Calculated properties

clean tantalum (110) surface, ordered monolayer of the alcohol C8H18O (R-OH → RO* + ½ H2, R = octyl), Γ = 3.72 molecules nm⁻², 2/cell
functional: rev-vdW-DF2
remark: not checked against measurements
reaction energy per molecule (from the uncoated surface and the gas, negative if favourable): -2.81 eV
reaction energy per area (from the uncoated surface and the gas, negative if favourable): -10.4 eV/nm²
work function of the uncoated surface: 4.99 eV

bare (001) surface of the monoclinic polymorph of ZrO₂, ordered monolayer of the thiol C18H38S (R-SH → RS* + H*, R = octadecyl, H* on a surface anion), Γ = 3.73 molecules nm⁻², 1/cell
functional: BEEF-vdW on rev-vdW-DF2 geometries
remark: not checked against measurements; the surface may rebuild to a lower form
reaction energy per molecule (from the uncoated surface and the gas, negative if favourable): -2.00 eV

clean RuAl(110) surface, ordered monolayer of the phosphonic acid C11H26NO3P (R-PO(OH)2 → RPO3H* + ½ H2, R = 11-aminoundecyl), Γ = 3.19 molecules nm⁻², 2/cell
functional: BEEF-vdW on rev-vdW-DF2 geometries
remark: not checked against measurements; r2SCAN+rVV10's magnetism here may be an artefact
reaction energy per molecule (from the uncoated surface and the gas, negative if favourable): -2.32 eV
work function of the uncoated surface: 4.91 eV

clean platinum (111) surface, ordered monolayer of the phosphonic acid C7H9O3P (R-PO(OH)2 → RPO3H* + ½ H2, R = benzyl), Γ = 3.75 molecules nm⁻², 1/cell
functional: optB88-vdW on rev-vdW-DF2 geometries
remark: not checked against measurements; includes a rearrangement of the surface
reaction energy per molecule (from the uncoated surface and the gas, negative if favourable): -1.51 eV